Computed values

Within DFT-r2SCAN, Ga<sub>4</sub>In<sub>8</sub>P<sub>3</sub>Sb<sub>9</sub> (Fmm2, orthorhombic) is found to have a mixing energy relative to In<sub>2</sub>GaP<sub>3</sub> and In<sub>2</sub>GaSb<sub>3</sub> in the P-4m2 structure of 24.99 meV/atom.